First-principles data

With PBE0-D3(BJ)/SMD//B3LYP-D4, we obtain for the aqueous cleavage of the Si-Br bond of Si(SiH3)3-Br (a cluster model of silicon after a halogen's etch) by NH3 (3 further explicit waters, etchant at 1 mol/L, associative path) (remark: this method missed its lab check; no saddle was found, so a constrained structure stands in for it) a Gibbs energy of the Si–Br cleavage transition state (TS2) at 25 °C measured from the reactants at infinite separation of 25.2 kJ/mol. With r2SCAN with semicore states, we obtain for an In atom (bonded to 6 O at 2.11 to 2.63 Å) in amorphous In-Ga-Zn-O (In:Ga:Zn = 4:1:1) (non-defective cell, melt-quench realization 5) (remark: such values missed their lab check, which had only other elements; a learned potential made the glass) a ¹¹⁵In nuclear quadrupole coupling constant (C_Q) of 222 MHz. Calculations on a Zn atom (bonded to 5 O; 3.96 Å from the defect) at an O vacancy (charge +2; the missing O was bonded to 2 In and 2 Zn; nearest metals In at 2.2 Å, Zn at 2.5 Å, Zn at 2.5 Å, Zn at 2.9 Å and Zn at 3.2 Å) in amorphous In-Ga-Zn-O (In:Ga:Zn = 5:1:6) with DFT (r2SCAN) (remark: such values missed their lab check; a learned potential made the glass; includes a lasting rearrangement of the glass) yield a C_Q(⁶⁷Zn) of -8.4 MHz and a quadrupole asymmetry parameter η of 0.17. With PBEsol on rescaled r2SCAN geometries, we obtain for a self-supporting film (orientation (001), thickness 3.21 nm) of Al₃Ti (I4/mmm) (D0_22, 15-layer slab with Al termination on both sides) a N(EF) of 0.375 states/(eV atom). Calculations on breaking of the Ge–O bond of cluster Ge(GeH₃)(OH)₂–OGeH₃ (model of the native oxide on germanium) by OH⁻ ions in water (3 extra explicit H2O, [etchant] = 1 M, associative pathway) with PBE0-D3(BJ)/SMD//B3LYP-D4 (remark: this method missed its lab check) yield a free energy of activation ΔG_act (25 °C, max. rise from reactants or any prior minimum) of 36.6 kJ/mol and a common logarithm of the transition-state theory (TST) rate per bond per second in 1 molar etchant at 25 °C of 6.4. With rev-vdW-DF2 on r2SCAN+rVV10 geometries, we obtain for the reaction C-C + HBr → C-Br + H-C of one molecule with one C-C bond in a-C:H with 36 at.% H (modeled as C₉₆H₅₄) (at the bond with the most stable TS found) (remark: barely checked against measurements; the glass is a bond-switching model; probably about 0.2 eV too low, to judge by coupled cluster on molecules; the molecule may have easier ways to react) a transition-state energy above the molecule's lowest state beside the bond of 0.74 eV. Calculations on a surface C atom (bonded to 3 H, and to N of the adsorbate; 2.3 Å above the adsorbate-free surface's top heavy atom) beside reacted N2O (turned into CH3N2O (with CH3 from the slab, on Si)) on CH₃–Si(111) with 100% coverage of the atop sites (adsorption density 0.87 nm⁻²) with r2SCAN on r2SCAN+rVV10 geometries (remark: other products may be lower) yield a ground-state Bader charge of C of 0.31 e and a Bader atomic charge q(C) in the core-hole final state, hole charge counted of -0.80 e. Calculations on C on O's site next to Y on Zr's site in monoclinic ZrO2 (P21/c) (charge 0, spin 1/2, on the O site with 3 Zr at a mean 2.09 Å, about C1 symmetry, nucleus: O with 3 Zr at 2.07 to 2.10 Å, 2.77 Å from the atom with the most spin) with r2SCAN on HSE06 geometries yield an e²qQ/h for ¹⁷O of -0.72 MHz and a Voronoi atomic spin population ρ of 0.029 electrons.